First-principles data

Compound  System  Functional  Remark  ΔE_HOMO relative to the polar Pca2_1 phase, aligned at the anions [eV]  Conduction-band offset relative to the polar Pca21 phase (anion-aligned) [eV]
antipolar orthorhombic (Pbca) Hf0.5Zr0.5O2 with La on 6.25% of the cation sites, Y on 6.25% of the cation sites and compensating vacancies on 3.12% of the O sites  stress-free, one quasi-random Hf14Zr14La2Y2O62 cell  HSE06 on r2SCAN+rVV10 geometries  not checked against measurements  -0.05  -0.14